{"compound": "am-InGaZnO4", "system": "Ga atom (neighbours O at 1.79, 1.83, 1.83 and 1.89 Å; nearest metal Ga at 3.08 Å; 3.79 Å from the defect) at interstitial H (charge +1; as a hydroxyl; nearest metals Ga at 2.4 Å, Zn at 2.5 Å, In at 2.7 Å, Ga at 2.8 Å and In at 3.1 Å)", "method": "r²SCAN", "remark": "not checked against measurements; a learned potential made the glass; without the cell's charged background, about 0.2 eV higher per unit of positive charge; with the core hole its sign may differ", "initial-state Ga 1s binding-energy shift (relative to its element's mean in the defect-free film) [eV]": 0.21, "initial-state Ga 1s binding-energy shift (relative to the same atom without the defect) [eV]": 0.47}
{"compound": "am-Ga2O3", "system": "Ga atom (with a share of the trapped electrons; neighbours O at 1.89, 1.94 and 1.95 Å; nearest metal Ga at 2.37 Å; 3.26 Å from the defect) at interstitial H (charge -1; as a hydroxyl; nearest metals Ga at 2.4 Å, Ga at 2.7 Å, Ga at 2.8 Å, Ga at 2.9 Å and Ga at 3.1 Å)", "method": "r²SCAN", "remark": "not checked against measurements; a learned potential made the glass; metals trap two of the electrons, and in HSE06 such forms are almost never as stable as charge +1; without the cell's charged background, about 0.2 eV higher per unit of positive charge; with the core hole its sign may differ", "initial-state Ga 1s binding-energy shift (relative to its element's mean in the defect-free film) [eV]": -0.15, "initial-state Ga 1s binding-energy shift (relative to the same atom without the defect) [eV]": -0.10}
{"compound": "amorphous InGaZnO_x (In/Ga/Zn molar ratio 1/3/2)", "system": "Ga atom (bonded to 5 O; 3.58 Å from the defect) at an O vacancy (charge 0; the missing O was bonded to 1 Ga and 3 Zn; nearest metals Zn at 1.4 Å, Ga at 1.6 Å, Zn at 2.0 Å, Zn at 2.0 Å and Ga at 3.1 Å)", "method": "r²SCAN", "remark": "not checked against measurements; a learned potential made the glass; with the core hole its sign may differ", "initial-state Ga 1s binding-energy shift (relative to its element's mean in the defect-free film) [eV]": -0.03, "initial-state Ga 1s binding-energy shift (relative to the same atom without the defect) [eV]": -0.06}
{"compound": "amorphous ternary oxide containing gallium and zinc in a mole ratio of 1 to 1", "system": "Ga atom (bonded to 4 O; 3.97 Å from the defect) at an O vacancy holding two H (charge +2; as one H on metal and a hydroxyl; the missing O was bonded to 2 Ga and 1 Zn; nearest metals Ga at 1.7 Å, Ga at 2.1 Å, Zn at 2.2 Å, Zn at 3.3 Å and Zn at 3.5 Å)", "method": "r²SCAN", "remark": "not checked against measurements; a learned potential made the glass; without the cell's charged background, about 0.2 eV higher per unit of positive charge; with the core hole its sign may differ", "initial-state Ga 1s binding-energy shift (relative to its element's mean in the defect-free film) [eV]": 0.05, "initial-state Ga 1s binding-energy shift (relative to the same atom without the defect) [eV]": -0.04}
{"compound": "amorphous In-Ga-Zn oxide (In:Ga:Zn = 4:2:3)", "system": "Ga atom (bonded to 4 O; 3.74 Å from the defect) at interstitial H (charge -1; as a hydroxyl; nearest metals Zn at 2.6 Å, In at 2.6 Å, In at 2.7 Å, Ga at 2.8 Å and Ga at 3.1 Å)", "method": "r²SCAN", "remark": "not checked against measurements; a learned potential made the glass; it may ionize in a larger cell; metals trap two of the electrons, and in HSE06 such forms are almost never as stable as charge +1; without the cell's charged background, about 0.2 eV higher per unit of positive charge; with the core hole its sign may differ", "initial-state Ga 1s binding-energy shift (relative to its element's mean in the defect-free film) [eV]": 0.17, "initial-state Ga 1s binding-energy shift (relative to the same atom without the defect) [eV]": -0.04}
{"compound": "amorphous InGaZnO_x (In/Ga/Zn molar ratio 1/1/4)", "system": "Ga atom (bonded to 4 O; 3.52 Å from the defect) at an O vacancy holding two H (charge +2; as one H on metal and a hydroxyl; the missing O was bonded to 1 In and 3 Zn; nearest metals Zn at 1.9 Å, Zn at 2.0 Å, Zn at 2.4 Å, In at 2.6 Å and Ga at 3.1 Å)", "method": "r²SCAN", "remark": "not checked against measurements; a learned potential made the glass; without the cell's charged background, about 0.2 eV higher per unit of positive charge; with the core hole its sign may differ", "initial-state Ga 1s binding-energy shift (relative to its element's mean in the defect-free film) [eV]": -0.44, "initial-state Ga 1s binding-energy shift (relative to the same atom without the defect) [eV]": -0.18}
{"compound": "amorphous Ga-Zn oxide (Ga:Zn = 2:1)", "system": "Ga atom (bonded to 5 O; 3.88 Å from the defect) at an O vacancy (charge 0; the missing O was bonded to 3 Ga; nearest metals Ga at 1.4 Å, Ga at 1.6 Å, Ga at 2.3 Å, Zn at 3.2 Å and Ga at 3.3 Å)", "method": "r²SCAN", "remark": "not checked against measurements; a learned potential made the glass; with the core hole its sign may differ", "initial-state Ga 1s binding-energy shift (relative to its element's mean in the defect-free film) [eV]": 0.04, "initial-state Ga 1s binding-energy shift (relative to the same atom without the defect) [eV]": 0.09}
{"compound": "amorphous In-Ga oxide (In:Ga = 1:1)", "system": "Ga atom (bonded to 6 O; 3.30 Å from the defect) at an O vacancy holding two H (charge +2; as one H on metal and a hydroxyl; the missing O was bonded to 1 In and 2 Ga; nearest metals Ga at 1.6 Å, In at 2.1 Å, Ga at 2.7 Å, Ga at 3.0 Å and In at 3.2 Å)", "method": "r²SCAN", "remark": "not checked against measurements; a learned potential made the glass; without the cell's charged background, about 0.2 eV higher per unit of positive charge; with the core hole its sign may differ", "initial-state Ga 1s binding-energy shift (relative to its element's mean in the defect-free film) [eV]": -0.03, "initial-state Ga 1s binding-energy shift (relative to the same atom without the defect) [eV]": 0.06}